Computed values

We ran r2SCAN meta-GGA on Nb3In (Pm-3n) (at 6 GPa) and found that its density of states within about 0.2 eV of the Fermi energy is 1.419 states/eV per atom.

We ran r2SCAN50 on chalcopyrite beryllium silicon nitride and found that its theoretical direct band gap is 7.876 eV.

We ran HSE06 hybrid DFT on AlAsO4 (P3121) (+1.5% biaxial strain in the (0001) plane, other dimensions held) and found that its mean nearest-neighbour distance is 1.682 Å, its shortest center-to-vertex distance in the Al coordination polyhedron is 1.748 Å and its longest Al bond length in the first coordination shell is 1.751 Å.

We ran RS-DDH on ordered Cd0.25Zn0.75S0.75Se0.25 (R3m) (lattice fixed to that of MgZn3S3Se) and found that its theoretical direct band gap is 2.646 eV.

When BiCuCaTe3 (P21/m) is calculated with DFT (PBEsol), the G_Hill is 13.51 GPa, the Young's modulus (Voigt–Reuss–Hill average) is 36.17 GPa, the polycrystalline Poisson's ratio ν (Hill average) is 0.339, the speed of sound (longitudinal, polycrystalline) is 2.899 km s⁻¹ and the speed of sound (shear waves, polycrystal) is 1.432 km s⁻¹.

We ran r2SCAN+D3(BJ)-ATM on AgCu (P6/mmm) and found that its heat of formation is 0.27 eV/atom.

We ran TPSS on Al4Ga3P7 (I-4m2) (lattice fixed to that of Ga3Al4As7) and found that its theoretical energy band gap is 1.74 eV.

We ran optB88-vdW on Bi2CsF7 (Cmmm) (+1.5% [001] uniaxial strain) and found that its theoretical direct band gap is 3.661 eV.

We ran r2SCAN meta-GGA on ScHgRbF6 (P312) (+2.4% [11-20] uniaxial strain, lateral dimensions fixed) and found that its static dielectric constant κ is 7.5.

We ran HSEsol on Cu2AuSbS4 (I-42m) (-1% [001] uniaxial strain) (remark: doubtful) and found that its theoretical direct band gap is 0.466 eV.

When SrNiSi (P4/nmm) is calculated with HSE06 hybrid DFT, the density of states within about 0.2 eV of the Fermi energy is 0.539 states/eV per atom.

We ran optPBE-vdW on ordered In0.8Al0.2N (R3m) (-4.5% [1-100] uniaxial strain) and found that its volume per atom is 14.8 Å³ per atom.